Computed values

| crystal | space group | method | CBM effective mass [m_0] |
|---|---|---|---|
| CaPbSe2 | R-3m | WC | 0.19 |